Calculated properties

crystal	case	method	remark	elastic stiffness C44 [GPa]	elastic stiffness C55 [GPa]	elastic stiffness C66 [GPa]
polar orthorhombic (Pca21) HfO2 with Ti on 12.5% of the cation sites	(111) film at 0% biaxial strain, one quasi-random Hf28Ti4O64 cell, single domain, axis 1 the long one and 3 along the polarization as counted from fluorite	DFT-LDA	not checked against measurements	91	95	139
polar orthorhombic (Pca21) HfO2 with Gd on 6.25% of the cation sites, Ce on 3.12% of the cation sites and compensating vacancies on 1.56% of the O sites	stress-free, one quasi-random Hf29Gd2CeO63 cell, single domain, axis 1 the long one and 3 along the polarization as counted from fluorite	r²SCAN+rVV10	not checked against measurements	89	85	119
HfO₂ in its polar orthorhombic Pca2₁ form with Ce replacing 12.5% of the cations, the dopants placed on neighbouring sites	unstressed Hf₂₈Ce₄O₆₄ supercell, single-domain, long axis labelled 1, positive 3 along the polarization relative to the fluorite parent phase	r2SCAN meta-GGA	not checked against measurements	90	81	119
polar orthorhombic (Pca21) Hf0.5Zr0.5O2 with Ba on 6.25% of the cation sites and compensating vacancies on 3.12% of the O sites	(111) film at -2% biaxial strain, one quasi-random Hf15Zr15Ba2O62 cell, single domain, axis 1 the long one and 3 along the polarization as counted from fluorite	DFT (PBEsol)	not checked against measurements	79	70	89
Ge-doped o-ZrO₂ (Pca2₁) at 12.5% of the cation sites, with the dopants layered in successive adjacent cation planes perpendicular to a	unstressed Zr₂₈Ge₄O₆₄ supercell, single-domain, long axis labelled 1, positive 3 along the polarization relative to the fluorite parent phase	r2SCAN meta-GGA	not checked against measurements	85	66	105
polar orthorhombic (Pca21) Hf₀.₅Zr₀.₅O₂ with Y on 3.12% of the cation sites and Ta on 3.12% of the cation sites	unstressed, one Hf₁₅Zr₁₅YTaO₆₄ special quasi-random structure, single-domain, long axis labelled 1, positive 3 along the polarization relative to the fluorite parent phase	DFT (PBEsol)	not checked against measurements	85	87	126
polar orthorhombic (Pca2_1) HfO₂, W on 6.25% of cation sites, compensating cation vacancies on 3.12% of cation sites	unstressed, one Hf₂₉W₂O₆₄ special quasi-random structure, single-domain, long axis labelled 1, positive 3 along the polarization relative to the fluorite parent phase	DFT (PBEsol)	not checked against measurements	83	85	122
polar orthorhombic (Pca21) Hf₀.₅Zr₀.₅O₂ with Ce on 6.25% of the cation sites	one Hf₁₅Zr₁₅Ce₂O₆₄ quasi-random supercell as a single-domain (001) film, equibiaxial strain of -3%, Voigt axes set with 1 on the long axis and 3 on the polarization vector counted from the fluorite structure	r2SCAN meta-GGA	not checked against measurements	94	100	150
polar orthorhombic (Pca21) HfO₂ with Si on 6.25% of the cation sites	one Hf₃₀Si₂O₆₄ quasi-random supercell as a single-domain (001) film, equibiaxial strain of -3%, Voigt axes set with 1 on the long axis and 3 on the polarization vector counted from the fluorite structure	r2SCAN meta-GGA	not checked against measurements	97	103	144
Hf₀.₅Zr₀.₅O₂:Mg (Pca2₁, 3.12% cation-site substitution, 1.56% of O sites vacant for charge balance)	one Zr₁₆Hf₁₅MgO₆₃ quasi-random supercell as a single-domain (111) film, equibiaxial strain of -1%, Voigt axes set with 1 on the long axis and 3 on the polarization vector counted from the fluorite structure	DFT (PBEsol)	not checked against measurements	82	84	119
polar orthorhombic (Pca21) ZrO₂ with Al on 6.25% of the cation sites and compensating vacancies on 1.56% of the O sites, with the dopants filling adjacent cation planes in turn, normal to the polar phase's b axis	unstressed Zr₃₀Al₂O₆₃ supercell, single-domain, long axis labelled 1, positive 3 along the polarization relative to the fluorite parent phase	HSE06 hybrid DFT	not checked against measurements	76	48	93
Pca2₁ ZrO₂ with an uncompensated oxygen-vacancy concentration of 3.12% of the O sublattice	-2% biaxially strained single-domain (001) film, Zr₃₂O₆₂ cell, axes 1 and 3 along the long axis and the fluorite-referenced polarization, respectively	DFT (PBEsol)	not checked against measurements	84	95	138
ZrO₂:Lu (Pca2₁, 18.8% cation-site substitution, 4.69% of O sites vacant for charge balance)	unstressed, one Zr₂₆Lu₆O₆₁ special quasi-random structure, single-domain, long axis labelled 1, positive 3 along the polarization relative to the fluorite parent phase	DFT-LDA	not checked against measurements; the polar phase is strongly distorted	64	64	77
Hf₀.₅Zr₀.₅O₂:Ga (Pca2₁, 6.25% cation-site substitution, 1.56% of O sites vacant for charge balance)	one Hf₁₅Zr₁₅Ga₂O₆₃ quasi-random supercell as a single-domain (001) film, equibiaxial strain of +1%, Voigt axes set with 1 on the long axis and 3 on the polarization vector counted from the fluorite structure	DFT-LDA	not checked against measurements	73	66	102
aluminum- and yttrium-doped Pca2_1 ZrO₂ with the two dopants on 3.12% and 3.12% of the cation sites respectively and 1.56% of the O sites vacant for charge compensation	unstressed, one Zr₃₀AlYO₆₃ special quasi-random structure, single-domain, long axis labelled 1, positive 3 along the polarization relative to the fluorite parent phase	HSE06 hybrid DFT	not checked against measurements	80	63	104
polar orthorhombic (Pca21) ZrO₂ with Ca on 6.25% of the cation sites and W on 6.25% of the cation sites	unstressed, one Zr₂₈Ca₂W₂O₆₄ special quasi-random structure, single-domain, long axis labelled 1, positive 3 along the polarization relative to the fluorite parent phase	DFT-LDA	not checked against measurements	81	85	121